GeBi₂Sb₂Te₇ (P3m1) by LDA -> formation energy per atom -0.14 eV atom⁻¹